SrAgPd2Ga [I-4m2] by vdW-DF3-opt2 => density of states within about 0.2 eV of the Fermi energy 0.418 states/eV per atom
tetragonal Ag2ZnSn [I-4m2] by DFT-LDA => density of states within about 0.2 eV of the Fermi energy 0.344 states/eV per atom, avg. Fermi velocity vF 10.09 10⁵ m/s
tetragonal CaTi2Ga4 [I4/mmm] by r2SCAN meta-GGA (remark: doubtful: the average over energy may be far from the value at the Fermi level itself, and can even change the other way) => density of states within about 0.2 eV of the Fermi energy 0.775 states/eV per atom
Hf2CoN [Cmcm], -2.4% uniaxial strain along [010], other dimensions held by HSE06 hybrid DFT => density of states within about 0.2 eV of the Fermi energy 0.338 states/eV per atom, E(ε) − E(0) 8.808 meV per atom, uniaxial stress (tension positive) -8.921 GPa
hexagonal Ti2MoS4Se2 [P-6m2] by r2SCAN+D3(BJ) => density of states within about 0.2 eV of the Fermi energy 0.392 states/eV per atom
trigonal La3Sb2Se [P-3m1] by SCAN => density of states within about 0.2 eV of the Fermi energy 0.351 states/eV per atom
cubic ScZrRhCu [F-43m], (001)-plane biaxial strain: +2.25%, cell clamped out of plane by LDA (VWN) => density of states within about 0.2 eV of the Fermi energy 0.804 states/eV per atom, avg. Fermi velocity vF 3.698 10⁵ m/s
Ca2CuNiIn4 [Amm2] by optB88-vdW => density of states within about 0.2 eV of the Fermi energy 0.413 states/eV per atom
trigonal HfZrS2Te2 [P-3m1], (0001) biaxial strain, ε = +1.5% by r2SCAN-L => density of states within about 0.2 eV of the Fermi energy 0.300 states/eV per atom
rhombohedral YC [R-3m] by rev-vdW-DF2 => density of states within about 0.2 eV of the Fermi energy 0.520 states/eV per atom, avg. Fermi velocity vF 3.275 10⁵ m/s
rhombohedral Ta2Nb3Ge [R-3m] by r2SCAN+SOC => density of states within about 0.2 eV of the Fermi energy 0.832 states/eV per atom
LaLiBi2 [P4/nmm] by vdW-DF-cx (remark: doubtful) => density of states within about 0.2 eV of the Fermi energy 0.296 states/eV per atom
rhombohedral Y2Rh [R-3m], lattice fixed to that of La2Rh by DFT-LDA => density of states within about 0.2 eV of the Fermi energy 0.873 states/eV per atom, avg. Fermi velocity vF 3.357 10⁵ m/s
tetragonal BaMg [P4/mmm] by HISS => density of states within about 0.2 eV of the Fermi energy 0.767 states/eV per atom, avg. Fermi velocity vF 5.316 10⁵ m/s
Bf-TiB by r2SCAN meta-GGA => density of states within about 0.2 eV of the Fermi energy 0.477 states/eV per atom, avg. Fermi velocity vF 4.139 10⁵ m/s, polycrystalline shear modulus in the Voigt-Reuss-Hill approximation 200.7 GPa, VRH-averaged elastic modulus E 459.0 GPa, νH 0.143, longitudinal sound speed in the polycrystalline material 10.25 km/s [experiment: TiB (Pnma): Young's modulus = 371 GPa]
cubic Ta3Ni [Pm-3n], lattice fixed to that of Ta3Pd by DFT-LDA => density of states within about 0.2 eV of the Fermi energy 1.011 states/eV per atom, largest on-site spin moment 0.000 Bohr magnetons